Calculated properties

Within r2SCAN+rVV10, the AsH3 adsorption complex on Si0.5Ge0.5(100)-(2x1) at an chlorine coverage of one atom per dimer atom (intact molecule, surface coverage 0.82 nm^-2) (remark: one random arrangement of the alloy) is found to have a shortest nonbonded distance from adsorbate As to surface Cl of 3.61 Å and a largest change in As-H bond length on adsorption of -0.001 Å.